4H-SiC (P63mc) with Mn on 1.56% of the Si sites (7.6×10²⁰ cm⁻³), periodic array of neutral dopants, site beside 4 C (quasi-cubic), at the undoped r2SCAN lattice, site symmetry 3m, no spin-orbit coupling
functional: TASK on r²SCAN geometries
remark: not checked against measurements; another form is close in energy, and other methods may prefer it
calculated mean energy of the second-lowest majority-spin Mn d gap level relative to the VBM: 1.45 eV
calculated bottom of the second-lowest majority-spin Mn d level in the gap (above the valence band edge): 1.36 eV
calculated top of the second-lowest majority-spin Mn d level in the gap (above the valence band edge): 1.53 eV
occupancy of the second-lowest-lying majority-spin Mn d gap state: 0.0 %
share on Mn of the second-lowest majority-spin Mn d level in the gap: 48 %